Calculated properties

With RPBE, we obtain for Ni-doped Σ13 (320)[001] symmetric tilt grain boundary in fcc Cu (1 solute atom per 0.69 nm²) (remark: the same calculation in r2SCAN missed its lab check) a segregation energy at the most stable site, relative to a substitutional site in bulk Cu (negative = favorable segregation) of 0.00 eV.
With r2SCAN, we obtain for interfacial Na in the Cu(111)/Si₃N₄(0001) coincidence interface (beta polymorph of Si₃N₄) (on the most open Cu position, 1 solute per 0.50 nm², 9:1 surface-cell ratio, 0° in-plane rotation, Si₃N₄ under -0.3% and -0.3% strain) (remark: not checked against measurements; an idealized interface, with no sites tried inside the Si3N4; the solute relaxes over 1 Å off that site) a solute segregation energy, referenced to a substitutional site in bulk Cu (negative values favour segregation) of -1.28 eV.